[rev-vdW-DF2] loss of one H atom from adsorbed (CH3)3CNH2 to the Ru(0001) surface, leaving CH3C(CH2)(CH3)NH2* and H*, at a CH3 precoverage of 5.9 per nm², simulation cell of 1.02 nm² in the surface plane (remark: this method missed its lab check on clean surfaces' barriers): activation barrier from the adsorbed reactant = 0.71 eV, energy of the transition state less that on the clean surface, both relative to the gas = 0.89 eV
[RPBE//rev-vdW-DF2] the reaction CH2CO* → CH2* + CO* on Ir(100): activation barrier from the adsorbed reactant = 0.25 eV, energy of the transition state relative to the gas-phase reactant = -1.10 eV
[RPBE//rev-vdW-DF2] reaction Si3H8* → SiH3SiH2SiH2* + H* on Si-terminated PtSi(011) (axes b < a < c) precovered with 4.4 PF3 per nm², simulation cell of 1.58 nm² in the surface plane (remark: the layer has a lower arrangement that the search missed; the search may have missed a lower arrangement of the layer; the saddle is mainly another motion than the bond's breaking; the reactant is unbound in this method, so this means little): activation barrier from the adsorbed reactant = 0.87 eV
[optB88-vdW//rev-vdW-DF2] the reaction HCO* → CO* + H* on Si-terminated HfSi(210) (axes b < c < a) (remark: the same calculation in rev-vdW-DF2 missed its lab check): activation barrier from the adsorbed reactant = 0.67 eV
[RPBE//rev-vdW-DF2] reaction SiCl4* → SiCl3* + Cl* on Si-terminated MnP-type RhSi(011) (axes b < a < c) precovered with 3.8 CH2CHCH2 per nm², simulation cell of 1.58 nm² in the surface plane (remark: the layer rearranges into a lower form than its reference; counts from the reactant's rearranged layer; the top may be too high, as its layer is in a higher form than the reactant's; the barrier may be too low, as DFT didn't follow the whole path; the reactant is unbound in this method, so this means little): activation barrier from the adsorbed reactant = 2.85 eV
[rev-vdW-DF2] F loss from MoF5* to give MoF4* and F* on the Si-terminated (110) facet of Mo3Si already carrying 14.8 H adatoms per nm², simulation cell of 1.35 nm² in the surface plane (remark: this method missed its lab check on clean surfaces' barriers; the layer rearranges into a higher form than its reference, and a lower one may exist; it may split as it lands; further bonds break past the saddle): activation barrier from the adsorbed reactant = 0.41 eV
[r²SCAN+rVV10//rev-vdW-DF2] H loss from N(CH3)2* to give CH3NCH2* and H* on the Si-terminated (10-12) facet of NbSi2 already carrying 5.9 N adatoms per nm², simulation cell of 1.53 nm² in the surface plane (remark: the same calculation in rev-vdW-DF2 missed its lab check on clean surfaces' barriers; the surface itself rearranges; the layer has a lower arrangement that the search missed; the barrier may be too low, as DFT didn't follow the whole path): activation barrier from the adsorbed reactant = 1.47 eV
[RPBE//rev-vdW-DF2] CH3CCH3(ads) → CH3CCH2(ads) + H(ads) on tetragonal MoSi2(110) (Mo/Si termination): activation barrier from the adsorbed reactant = 0.62 eV
[RPBE//rev-vdW-DF2] reaction Hf(N(CH3)2)2Cp(NH)* → Hf(N(CH3)2)2CpN* + H* on Hf/N-terminated HfN(100): activation barrier from the adsorbed reactant = 2.03 eV
[RPBE//rev-vdW-DF2] the reaction AlH(N(CH3)2)2* → AlH(N(CH3)2)* + N(CH3)2* on Al-terminated D023-ZrAl3(110): activation barrier from the adsorbed reactant = 0.79 eV, energy of the transition state relative to the gas-phase reactant = -0.97 eV
[rev-vdW-DF2] reaction Rh(acac)(cod)* → Rh(CH3C(O)CHC(CH2)O)(cod)* + H* on Rh(211) precovered with 7.9 NH per nm², 1.78 nm² cell, acac: acetylacetonate, cod: 1,5-cyclooctadiene (remark: this method missed its lab check on clean surfaces' barriers): activation barrier from the adsorbed reactant = 1.16 eV
[rev-vdW-DF2] reaction Si2H6* → 2 SiH3* on Ni/Si-terminated NiSi(111) precovered with 1.3 iPr-amd per nm², 1.54 nm² cell, iPr-amd: N,N'-diisopropylacetamidinate (remark: this method missed its lab check on clean surfaces' barriers; an adsorbed state may be short-lived): activation barrier from the adsorbed reactant = 0.56 eV